At the r2SCAN level, ThMn₂B₂ (Fddd) shows a net spin moment of 0.00 μB per atom. According to r2SCAN, Re2Al (I4/mmm) has a net spin moment of 0.00 μB per atom. According to r2SCANh, NaMgAs (P4/nmm) has a net spin moment of 0.00 μB per atom. According to r2SCAN, LiAlSi₃O₈ (C2) has a net spin moment of 0.00 μB per atom. At the r2SCAN level, YbBr2 (P42/mnm) shows a net spin moment of 0.00 μB per atom. According to HSE06, KSiBO₄ (P6̄) has a net spin moment of 0.00 μB per atom. According to r2SCAN, LiRh2OsO6 (Pmn21) has a net spin moment of 0.10 μB per atom. According to vdW-DF3-opt2, K₂NaAlP₂ (Ibam) has a net spin moment of 0.00 μB per atom. According to PBE+U, FeCrO3 (R-3) has a net spin moment of 0.40 μB per atom. According to r2SCAN+rVV10, Na2CaCl4 (I-42d) has a net spin moment of 0.00 μB per atom. At the r2SCAN level, K₉Pb (P4/nmm) shows a net spin moment of 0.00 μB per atom. According to r2SCAN, SrNiGe₂As (I4mm) has a net spin moment of 0.00 μB per atom. According to r2SCAN+rVV10, CuBeS2 (I-42d) (remark: the magnetic order is undecided) has a net spin moment of 0.10 μB per atom. According to r2SCAN, Co2Ag15O3 (P-3m1) has a net spin moment of 0.03 μB per atom. At the PBE level, NbBeSi (P4/nmm) shows a net spin moment of 0.00 μB per atom. At the r2SCAN level, NaPrSnO₄ (Pmc2₁) (remark: 4f moments left out) shows a net spin moment of 0.00 μB per atom. At the r2SCAN level, TaZn (Pm3̄m) shows a net spin moment of 0.00 μB per atom. According to PBE, Ba₃Co(CN)₃ (P6₃/m) has a net spin moment of 0.00 μB per atom. According to r2SCAN+U, Rb₈Mn₄F₁₉ (Pm3̄m) has a net spin moment of 0.23 μB per atom. According to r2SCAN+rVV10, Ba₃Tb₂O₅I₂ (I4/mmm) (remark: 4f moments left out) has a net spin moment of 0.00 μB per atom. At the r2SCAN level, Na₂TcF₆ (P4₂/mnm) shows a net spin moment of 0.33 μB per atom. According to r2SCAN+rVV10, NaMnF4 (C2/m) (remark: the magnetic order is undecided) has a net spin moment of 0.67 μB per atom. According to r2SCAN+rVV10, Hg₂PtSe₂ (Pbam) has a net spin moment of 0.00 μB per atom. At the PBE level, Na₃InO₃ (P1̄) shows a net spin moment of 0.00 μB per atom. According to r2SCAN, Ca₄Ni₃Ge₁₂ (P4mm) has a net spin moment of 0.00 μB per atom. According to r2SCAN, 9R-CsCoF₃ has a net spin moment of 0.00 μB per atom. According to r2SCAN, cesium periodate (P4/nbm) has a net spin moment of 0.00 μB per atom. At the HSE06 level, rhombohedral perovskite mercury titanate (R3̄c) shows a net spin moment of 0.00 μB per atom. At the HSEsol level, zinc aluminum selenide (Pm) shows a net spin moment of 0.00 μB per atom. According to r2SCAN, La₅FeGe₃ (P6₃/mcm) has a net spin moment of 0.12 μB per atom. At the r2SCAN+rVV10 level, rubidium azide (R3̄m) shows a net spin moment of 0.00 μB per atom. According to HSE06, BeSiO₃ (Pbcm) has a net spin moment of 0.00 μB per atom.